transition-state theory on optB88-vdW//r2SCAN+rVV10 run on hydroxylated monoclinic HfO2(-111) surface with 2.3 terminal and 2.3 bridging OH groups per nm², reaction Hf(NEtMe)4 → Hf(NEtMe)3* + NEtMe* (with further changes of bonds; Hf(NEtMe)4 = tetrakis(ethylmethylamido)hafnium), A = 1.31 nm², P = 10 Pa (remark: r2SCAN+rVV10 missed its lab check on sticking probabilities; crowded by its periodic images; with estimated vibrations) finished: log10 k_fwd (k_fwd in s⁻¹, adsorbed reactant) at 250 °C = 6.1
transition-state theory on r2SCAN+rVV10 run on methylated amorphous SiO2 (a model of SiOCH), with 2.8 Si-CH3 and 1.4 OH per nm², carrying the product of O-H* + Mo(cht)(CO)3 → O-Mo(CO)3(cht·H)*, reaction Mo(CO)3(cht·H)* + H2 → MoH(CO)3* + cht·H2, A = 1.45 nm², P = 10 Pa (remark: not checked against measurements; a higher saddle may lie on the way; one patch of a glass that a learned potential made; the precursor's own reaction is doubtful; the slab may have a lower form; with estimated vibrations) finished: log10 of the site-normalized net reaction rate in s⁻¹ at 150 °C, with competing channels neglected = -9.7, log10 of the site-normalized net reaction rate in s⁻¹ at 250 °C, with competing channels neglected = -7.4, log10 of the site-normalized net reaction rate in s⁻¹ at 350 °C, with competing channels neglected = -5.9, log10 of the site-normalized net reaction rate in s⁻¹ at 450 °C, with competing channels neglected = -4.8
r2SCAN+rVV10 run on clean (0001) facet of Ru, reaction Ru(tmm)(CO)3 → C7H5O3Ru* + H* (by C-H scission; Ru(tmm)(CO)3 = tricarbonyl(trimethylenemethane)ruthenium) at a full inhibitor layer of 1-octanethiol (bound by OctSH → C8H17S* + ½ H2; 5.7 per nm²), lateral cell area: 1.57 nm² (remark: not checked against measurements; from a constrained structure, not a true saddle; the inhibitors move aside, over an unknown barrier) finished: ΔETS (vs. separated reactants) = 4.74 eV, activation barrier from the adsorbed state = 5.06 eV, shift of the transition-state energy by the inhibitor, inhibited less uninhibited surface, each at its best site = 8.37 eV
transition-state theory on optB88-vdW//r2SCAN+rVV10 run on bare W(110), W(CO)6 adsorbed on a full inhibitor layer of butanethiol (bound by BuSH → C4H9S* + ½ H2; 6.1 per nm²), less one molecule per cell,, 1.48 nm² cell (remark: not checked against measurements; the reference layer relaxed to a lower form; with estimated vibrations) finished: activation energy for molecular desorption from the Arrhenius equation at 250 °C = 0.61 eV, log10 of the rate coefficient for molecular desorption in s⁻¹ at 150 °C = 9.2, log10 of the rate coefficient for molecular desorption in s⁻¹ at 250 °C = 10.6, log10 of the rate coefficient for molecular desorption in s⁻¹ at 350 °C = 11.6
transition-state theory on r2SCAN+rVV10 run on bare TiN(100), reaction ZrCl4 → ZrCl3* + Cl* at a full inhibitor layer of butanethiol (bound by BuSH → C4H9S* + ½ H2; 5.6 per nm²), 1.78 nm² cell, gas at 10 Pa (remark: not checked against measurements; from a constrained structure, not a true saddle; other bonds change too; the inhibitors move aside, over an unknown barrier; the reference layer relaxed to a lower form; the top is only an upper limit; the top may be a constrained point on the way into the layer; with estimated vibrations) finished: lg(A/s⁻¹) for the forward reaction of the adsorbed reactant, T = 250 °C = 11.6, log10 k_fwd (k_fwd in s⁻¹, adsorbed reactant) at 250 °C = -16.2
r2SCAN+rVV10 run on Si(100)-(2×1), with one H on each dimer atom, carrying the product of Si-H* + Ru(tmm)(CO)3 → Si-Ru(CO)3(tmm·H)*, reaction Ru(CO)3(tmm·H)* + H2 → Ru(CO)2(tmm·H)(H2)* + CO, lateral cell area: 1.18 nm² (remark: not checked against measurements; the precursor's own reaction is doubtful) finished: reaction energy including product desorption, relative to the separated reactants = 1.12 eV
transition-state theory on r2SCAN+rVV10 run on clean (111) facet of Cu, reaction [C6H6N]* + Hf(MeCp)2Me2 → Me* + [C6H6N]Hf(MeCp)2Me (Hf(MeCp)2Me2 = dimethylbis(methylcyclopentadienyl)hafnium) at a full inhibitor layer of aniline (bound by aniline → C6H6N* + ½ H2; 5.4 per nm²), less one molecule per cell,, A = 1.48 nm², P = 10 Pa (remark: not checked against measurements; a surface atom is drawn up, over an unknown barrier; with estimated vibrations) finished: kB T² d ln k_des/dT for the gaseous product at 250 °C = 1.10 eV, log10(A_des / s⁻¹) for the gaseous product at 250 °C = 19.0, log10 k_des (k_des in s⁻¹) for the gaseous product at 250 °C = 8.4
r2SCAN+rVV10 run on Si0.5Ge0.5(100), with OH on each dimer's Si and H on its Ge, on alternate sides of the row, tetrakis(dimethylamido)hafnium adsorbed on a full inhibitor layer of (dimethylamino)trimethylsilane (bound by SiMe3(NMe2) + H* → SiC3H9* + C2H7N; 3.3 per nm²), 1.22 nm² cell (remark: one random arrangement of the alloy) finished: shortest H···H distance between the molecule and an inhibitor = 2.17 Å, z-position of the precursor Hf relative to the top heavy atom of the undisturbed layer = 3.4 Å
transition-state theory on rev-vdW-DF2//r2SCAN+rVV10 run on amorphous Al2O3 with 7.2 OH/nm², WCl5 adsorbed on a full inhibitor layer of acetylacetone (enol) (bound by Hacac + OH* → C5H7O2* + H2O; 3.6 per nm²), less one molecule per cell,, A = 1.11 nm², P = 10 Pa (remark: not checked against measurements; one patch of a glass that a learned potential made; the slab has a lower form; with estimated vibrations) finished: log10 of the equilibrium fractional coverage by the intact molecule at 400 °C, ignoring reactions = -6.8